Computed values

Y3Mg3Zn2Ga (P-62m) / DFT-r2SCAN / real part ε_1 of the complex permittivity for 633 nm light: -7.0 / ε″(633 nm): 22
Ru3RhGa4 (Pmmm) / DFT-r2SCAN / real part ε_1 of the complex permittivity for 633 nm light: 3.7 / ε″(633 nm): 8.3